{"compound": "spinel MgGa2O4", "space_group": "Fd-3m", "method": "r2SCAN meta-GGA", "net moment [μB/atom]": 0.00}
{"compound": "trigonal Tb5YN4", "space_group": "#164", "method": "r2SCAN meta-GGA", "remark": "4f moments left out; the magnetic order is undecided", "net moment [μB/atom]": 0.12}
{"compound": "orthorhombic CoFe2Te3", "space_group": "#44", "method": "r2SCAN meta-GGA", "net moment [μB/atom]": 0.00}
{"compound": "rhombohedral Mg2AgB3", "space_group": "#166", "method": "r2SCAN meta-GGA", "net moment [μB/atom]": 0.00}